Zn2Al5 (100) (No. 12), 9.4 Å film
functional: GGA-PBEsol
DOS near EF (about ±0.2 eV): 0.433 states/eV per atom

anti-CdI2-type dititanium monoxide (11-20), 4.4 Å film
functional: GGA-PBEsol
DOS near EF (about ±0.2 eV): 0.970 states/eV per atom

PdNiGe (100) (No. 129), 7.2 Å film
functional: GGA-PBE
DOS near EF (about ±0.2 eV): 0.433 states/eV per atom

TaW (010) (No. 65), 13.9 Å film
functional: RPBE
DOS near EF (about ±0.2 eV): 0.854 states/eV per atom

EuGe2-type calcium disilicide (11-20), 9.7 Å film
functional: GGA-PBEsol
DOS near EF (about ±0.2 eV): 0.270 states/eV per atom

FeSb2 (iron diantimonide), slab cut parallel to the (010) plane, about 10 Å thick, with Sn for the outermost Sb
functional: WC
DOS near EF (about ±0.2 eV): 0.932 states/eV per atom
electron spin polarization in an energy window around EF: -31.26 %
largest on-site spin moment: 1.898 μ_B

PdIn, slab cut parallel to the (110) plane, about 14 Å thick, with Mg for the outermost In
functional: GGA-PBEsol
DOS near EF (about ±0.2 eV): 0.390 states/eV per atom

TiGeSi (100) (No. 43), 3.7 Å film
functional: LDA
DOS near EF (about ±0.2 eV): 0.627 states/eV per atom